DFT results

## cubic ordered Mg0.125Zn0.875Se (space group F-43m), interstitial Mn atom, ordered phase of the alloy, optimal growth conditions for incorporation, Mn chemical potential -0.38 eV relative to its elemental reference
r2SCAN with HSE06 band edges results
remark: a lower state may be missing; not checked against measurements
defect formation energy at the valence band maximum (q = +2): -1.22 eV
defect formation energy at the valence band maximum (q = +1): 0.60 eV
energy of defect formation with the Fermi level at the gap centre: 1.28 eV

## ordered Hf0.5Zr0.5O2 (space group P-1), Ce at the Hf position, ordered alloy, under the most favorable growth conditions for the defect, Δμ_Ce = -8.97 eV and Δμ_Hf = -9.21 eV relative to the elemental phases
r2SCAN with HSE06 band edges results
remark: not checked against measurements
defect formation energy at the valence band maximum (q = 0): 0.88 eV
defect formation energy at the valence band maximum (q = -1): 4.62 eV
energy of defect formation with the Fermi level at the gap centre: 0.88 eV